DFT results

With PBE+U, we obtain for CrLi2Na2O4 [Cmcm] a largest spin moment on one atom of 1.990 μB.